Computed values

[DFT (PBEsol)] BaLa2Ni2O7 (space group I4/mmm): ΔEf = -2.33 eV per atom
[PBEsol+DMFT at 600 K] Mn3(BO3)2 (space group Pnnm), double counting: following, kelvin: 600: DMFT magnetic-ion character of the band-edge states (lesser of the two edge values, 0 if there is no gap or a broad band defines it) = 0.0 %, mean persistent Mn moment (DMFT) = 4.9 μB